Calculated properties

According to r2SCAN, Li₂Si₃O₇ (space group Pbcm, orthorhombic) has an average self-force constant of Li of 81 N/m, an average self-force constant of Si of 778 N/m and an average self-force constant of O of 377 N/m. At the r2SCAN+U+rVV10 level, Mn5O9F (space group P1) shows an average self-force constant of Mn of 431 N/m, an average self-force constant of O of 243 N/m and an average self-force constant of F of 135 N/m. According to r2SCAN, UOs₂Si₂ (space group I4/mmm, tetragonal) has an average self-force constant of U of 123 N/m, an average self-force constant of Os of 293 N/m and an average self-force constant of Si of 236 N/m. At the r2SCAN level, Zn₂(AsO₄)(OH) (space group P1̄, triclinic) shows an average self-force constant of Zn of 160 N/m, an average self-force constant of H of 270 N/m, an average self-force constant of As of 786 N/m and an average self-force constant of O of 292 N/m.